Q: What does DFT (LDA) give for Al₂B₆N₅P₃ [P3m1] (remark: doubtful: it includes the strain energy of another functional's geometry)?
A: The formation energy is -0.71 eV per atom.

Task: estimate the DFT (LDA) result for HfTiNS [P-3m1] (remark: doubtful: it includes the strain energy of another functional's geometry).
Answer: formation energy -1.90 eV per atom